Computed values

crystal; space group; system; functional; remark; result
ZrNi6Si4; P-6m2; -; MACE-MPA-0 (machine-learned potential); -; lowest optical phonon at the zone centre (negative if imaginary) 106.5 cm⁻¹
TiMoHfC3; P3m1; -; PET-OMat-S (machine-learned potential); -; lowest optical phonon at the zone centre (negative if imaginary) 58.89 cm⁻¹
ZnAu2Al; P4/mmm; in the MgAu2Al lattice; DFT-r2SCAN; -; "density of states within about 0.2 eV of the Fermi level 0.249 states/eV per atom; mean Fermi velocity 12.65 10⁵ m/s; Drude plasma energy (mean over directions) 8.348 eV; Drude plasma energy (in the basal plane) 8.278 eV; Drude plasma energy (along c) 8.486 eV; resistivity times mean free path, ρλ (mean over directions) 9.827 10⁻¹⁶ Ω m²"
Ag2Au; I4/mmm; -; EAM (force field); -; lowest optical phonon at the zone centre (negative if imaginary) 83.97 cm⁻¹
Rb2AsAgCl6; Fm-3m; in the Rb2ScAgCl6 lattice; TM; -; calculated band gap 1.25 eV
TaRhNiAu; I-4m2; -; r²SCAN+rVV10; -; volume 14.4 Å³/atom
Sc2BiAsO6; R3m; -; DFT-PBEsol; -; "hole mass (harmonic mean over directions) 1.768 m_e; shear modulus (Hill average) 31.83 GPa; Young's modulus (Hill average) 85.36 GPa; elastic constant C11 175.3 GPa; elastic constant C12 99.00 GPa"
Cd7ZnSe8; P3m1; -; DFT-PBEsol; -; "elastic constant C13 38.09 GPa; elastic constant C33 88.40 GPa; elastic constant C44 13.50 GPa; Poisson's ratio (Hill average) 0.365; longitudinal speed of sound in a polycrystal 3.621 km/s; transverse speed of sound in a polycrystal 1.671 km/s"
tantalum(V) oxide; Cmmm; under biaxial strain of +2.4% in the (100) plane; DFT-PBEsol; -; lowest optical phonon at the zone centre (negative if imaginary) -216.4 cm⁻¹
CoPtCu10; C2/m; -; DFT-r2SCAN; -; volume 11.9 Å³/atom
Y6Ru4AgAu; I4/mmm; -; WC; doubtful: it includes the strain energy of another functional's geometry; energy of mixing from Y3Ru2Au and Y3Ru2Ag in the P4/mmm structure -0.765 meV/atom
SrGeNb2O8; C2/m; -; mBEEF; doubtful; mean electron effective mass 1.94 m_e
MgGeF6; Fm-3m; on the lattice of MgTiF6; SOGGA; -; calculated band gap 5.24 eV
ordered Sr0.5Ca0.5Se3; P-4; -; TASK; -; mean electron effective mass 0.68 m_e
Al2BP3; Imm2; under biaxial strain of +1.5% in the (001) plane; DFT-PBEsol; -; volume 17.4 Å³/atom
VSi2; Fddd; -; vdW-DF2; -; density of states within about 0.2 eV of the Fermi level 0.494 states/eV per atom
Cu3Al; I4/mmm; -; DFT-PBEsol; -; "density of states within about 0.2 eV of the Fermi level 0.318 states/eV per atom; mean Fermi velocity 9.495 10⁵ m/s; Drude plasma energy (mean over directions) 8.379 eV; Drude plasma energy (in the basal plane) 8.551 eV; Drude plasma energy (along c) 8.023 eV; resistivity times mean free path, ρλ (mean over directions) 7.353 10⁻¹⁶ Ω m²"
MoCo3; I4/mmm; in the MoPt3 lattice; DFT (LDA); -; net magnetic moment 0.65 μB/atom
MgCd5Pt4Au2; I4/mmm; -; rev-vdW-DF2; doubtful: it includes the strain energy of another functional's geometry; energy of mixing from Mg3Pt2Au and Cd3Pt2Au in the P4/mmm structure -6.716 meV/atom
LiScTe2; P3m1; -; TM; -; volume 27.6 Å³/atom
Cd3ZnSTe3; P3m1; -; DFT-r2SCAN; -; mean electron effective mass 0.12 m_e
Ga3Al3TeSe2S3; P31m; under biaxial strain of +1% in the (0001) plane; rVV10; -; lowest optical phonon at the zone centre (negative if imaginary) 67.34 cm⁻¹
Mg4Cd2TeSe5; P1; +2% uniaxial strain along [001], other dimensions held; DFT-PBEsol; -; static dielectric constant 8.7
HfNb3C4; Pm-3m; -; DFT-HSE06; doubtful: it includes the strain energy of another functional's geometry; formation energy -0.77 eV/atom